Computed values

HSE06 hybrid DFT run on diamond cubic Si, Tc in an interstitial position, charge -1, spin 1, about Td symmetry, nucleus: Tc with 10 Si at 2.44 to 2.72 Å, part of the defect and with the most spin (remark: sensitive to the k-mesh) finished: integrated spin magnetization in the atom's Voronoi volume = 0.971 electrons, atomic s spin population ρs (PAW sphere) = 0.004 electrons, local p-channel spin population (PAW-sphere projection) = 0.002 electrons, d-orbital spin population in the atom's PAW sphere = 0.864 electrons